First-principles data

Crystal  Symmetry  System  Theory  Remark  Result
PtCoGe  P3m1  -  PBEsol+DMFT  -  largest screened d-shell local moment in the paramagnetic phase 0.395 μ_B; largest instantaneous d-shell magnetic moment 1.460 μ_B; ratio of the quasiparticle effective mass to the band mass 1.533
TaNbSi3C5  P3m1  Sb substituting for Ta, 1 in 4  PBEsol+DMFT  -  largest screened d-shell local moment in the paramagnetic phase 0.095 μ_B; largest instantaneous d-shell magnetic moment 1.630 μ_B
MnPt8  I4/mmm  neutral Mn-on-Pt antisite (next to 1 Mn and 11 Pt), 27-atom cell  PBEsol+DMFT  -  largest screened d-shell local moment in the paramagnetic phase 3.995 μ_B; largest instantaneous d-shell magnetic moment 4.098 μ_B
monoclinic Mg₃Sc₄Se₈  C2/m  manganese dopant on a magnesium site (MnMg) (site 1 of 2), 1 in 6  PBEsol+DMFT  -  largest screened d-shell local moment in the paramagnetic phase 4.368 μ_B; largest instantaneous d-shell magnetic moment 4.422 μ_B
tetragonal Ru₂CoAl₂  I4/mmm  (001)-oriented surface, 21.1 Å film  PBEsol+DMFT  -  largest screened d-shell local moment in the paramagnetic phase 1.530 μ_B; largest instantaneous d-shell magnetic moment 1.896 μ_B; ratio of the quasiparticle effective mass to the band mass 3.057
orthorhombic MgCd₂CuO₄  Cmmm  -  PBEsol+DMFT  -  largest screened d-shell local moment in the paramagnetic phase 0.870 μ_B; largest instantaneous d-shell magnetic moment 0.948 μ_B
Mg14NbGa  P-6m2  neutral Mg vacancy (next to 12 Mg), 32-atom cell  PBEsol+DMFT  -  largest screened d-shell local moment in the paramagnetic phase 0.488 μ_B; largest instantaneous d-shell magnetic moment 2.006 μ_B
trigonal Fe₆Co₅Pt  P3̄m1  -  PBEsol+DMFT  -  largest screened d-shell local moment in the paramagnetic phase 2.542 μ_B; largest instantaneous d-shell magnetic moment 2.761 μ_B
corundum-type Ti2O3  R-3c  Al substituting for Ti, 1 in 16  PBEsol+DMFT  -  largest screened d-shell local moment in the paramagnetic phase 0.402 μ_B; largest instantaneous d-shell magnetic moment 1.430 μ_B
orthorhombic TiGe  Cmcm  -  PBEsol+DMFT  -  largest screened d-shell local moment in the paramagnetic phase 0.079 μ_B; largest instantaneous d-shell magnetic moment 1.644 μ_B; ratio of the quasiparticle effective mass to the band mass 1.171
V2FePt5  Cmmm  -  PBEsol+DMFT  -  largest screened d-shell local moment in the paramagnetic phase 2.315 μ_B; largest instantaneous d-shell magnetic moment 2.617 μ_B
LaNiSb  P63/mmc  -  PBEsol+DMFT  -  largest screened d-shell local moment in the paramagnetic phase 0.053 μ_B; largest instantaneous d-shell magnetic moment 0.966 μ_B
B20 nickel monosilicide  P2₁3  magnesium dopant on a silicon site (MgSi), 1 in 16  PBEsol+DMFT  -  largest screened d-shell local moment in the paramagnetic phase 0.035 μ_B; largest instantaneous d-shell magnetic moment 0.967 μ_B
Mn2B  I4/mcm  Fe substituting for Mn, 1 in 16  PBEsol+DMFT  -  largest screened d-shell local moment in the paramagnetic phase 0.464 μ_B; largest instantaneous d-shell magnetic moment 2.007 μ_B
1T-vanadium diselenide  P3̄m1  aluminum dopant on a vanadium site (Al_V), 1 in 9  PBEsol+DMFT  -  largest screened d-shell local moment in the paramagnetic phase 0.743 μ_B; largest instantaneous d-shell magnetic moment 1.989 μ_B
Mo2WAl  P4/mmm  -  PBEsol+DMFT  -  largest screened d-shell local moment in the paramagnetic phase 0.140 μ_B; largest instantaneous d-shell magnetic moment 1.754 μ_B; ratio of the quasiparticle effective mass to the band mass 1.118
orthorhombic Ti₅VSn₂O₂  Amm2  -  PBEsol+DMFT  -  largest screened d-shell local moment in the paramagnetic phase 0.510 μ_B; largest instantaneous d-shell magnetic moment 1.977 μ_B; ratio of the quasiparticle effective mass to the band mass 1.352
trigonal CrSeBr (chromium selenide bromide)  P3m1  neutral vacancy on the selenium sublattice (VSe), 27-atom cell  PBEsol+DMFT  -  largest screened d-shell local moment in the paramagnetic phase 3.857 μ_B; largest instantaneous d-shell magnetic moment 3.986 μ_B
tetragonal IrNiSi  P4/nmm  -  PBEsol+DMFT  -  largest screened d-shell local moment in the paramagnetic phase 0.091 μ_B; largest instantaneous d-shell magnetic moment 0.986 μ_B
tetragonal Pt₅Ni₄  I4/mmm  (110)-oriented surface, 5.7 Å film  PBEsol+DMFT  -  largest screened d-shell local moment in the paramagnetic phase 0.530 μ_B; largest instantaneous d-shell magnetic moment 1.073 μ_B; ratio of the quasiparticle effective mass to the band mass 2.033
tetragonal HfNbMn₂  P4/mmm  (110)-oriented surface, 8.7 Å film  PBEsol+DMFT  -  largest screened d-shell local moment in the paramagnetic phase 1.391 μ_B; largest instantaneous d-shell magnetic moment 2.400 μ_B; ratio of the quasiparticle effective mass to the band mass 1.993
rhombohedral chromium(III) chloride  -  ultrathin sheet, 2 layers  PBEsol+DMFT  -  largest screened d-shell local moment in the paramagnetic phase 3.046 μ_B; largest instantaneous d-shell magnetic moment 3.211 μ_B
orthorhombic YTiO₃  -  -  PBEsol+DMFT  -  largest screened d-shell local moment in the paramagnetic phase 0.874 μ_B; largest instantaneous d-shell magnetic moment 1.331 μ_B
tetragonal ScMnGe  I4/mmm  hafnium dopant on a scandium site (HfSc), 1 in 10  PBEsol+DMFT  -  largest screened d-shell local moment in the paramagnetic phase 3.317 μ_B; largest instantaneous d-shell magnetic moment 3.530 μ_B
tetragonal Pt₈Ni  I4/mmm  (001)-oriented surface, 5.8 Å film  PBEsol+DMFT  -  largest screened d-shell local moment in the paramagnetic phase 0.590 μ_B; largest instantaneous d-shell magnetic moment 1.071 μ_B; ratio of the quasiparticle effective mass to the band mass 1.227
orthorhombic K₂PdF₃Cl  Amm2  indium dopant on a palladium site (InPd), 1 in 4  PBEsol+DMFT  -  largest screened d-shell local moment in the paramagnetic phase 1.765 μ_B; largest instantaneous d-shell magnetic moment 1.824 μ_B
orthorhombic VW₂GeSi₅  Fmm2  (100)-oriented surface, 6.8 Å film  PBEsol+DMFT  -  largest screened d-shell local moment in the paramagnetic phase 1.505 μ_B; largest instantaneous d-shell magnetic moment 2.332 μ_B
D022 vanadium trialuminide  -  gold dopant on a vanadium site (Au_V), 20% Au  PBEsol+DMFT  -  largest screened d-shell local moment in the paramagnetic phase 0.280 μ_B; largest instantaneous d-shell magnetic moment 1.931 μ_B
Zr5V2C2N5  P1  neutral N vacancy (site 2 of 5), 28-atom cell  PBEsol+DMFT  doubtful: the cells may differ in a second way, such as a distortion that only some of them made, so their differences needn't come from the stated change  largest screened d-shell local moment in the paramagnetic phase 0.362 μ_B; largest instantaneous d-shell magnetic moment 1.848 μ_B
MnAuZn2  I-4m2  -  PBEsol+DMFT  -  largest screened d-shell local moment in the paramagnetic phase 3.310 μ_B; largest instantaneous d-shell magnetic moment 3.461 μ_B
orthorhombic Mn₃AlB₄  Pmmm  neutral aluminum-on-boron antisite defect (AlB) (3-fold site), 32-atom cell  PBEsol+DMFT  -  largest screened d-shell local moment in the paramagnetic phase 1.122 μ_B; largest instantaneous d-shell magnetic moment 2.117 μ_B
CaCr2HfO6  R3  -  PBEsol+DMFT  -  largest screened d-shell local moment in the paramagnetic phase 2.908 μ_B; largest instantaneous d-shell magnetic moment 3.049 μ_B